## the reaction AlH(CH3)2* → Al(CH3)2* + H* on Al-terminated Al3Ti(110) precovered with 3.6 CH3CH(CH3)O per nm², 1.4 nm² cell
rev-vdW-DF2 results
remark: the layer rearranges into a higher form than its reference, and a lower one may exist; the barrier may be too low, as DFT didn't follow the whole path
transition-state Al–H bond length for the bond being broken: 3.01 angstrom
absolute value of the transition-state imaginary frequency, frozen slab: 258 cm⁻¹
ZPE(TS) − ZPE(reactant state): -0.09 eV